Task: estimate the DFT (r2SCAN) result for La₂AgZn₃ (#8).
Answer: average nearest-neighbor distance at the 10-coordinate Zn site 3.065 Å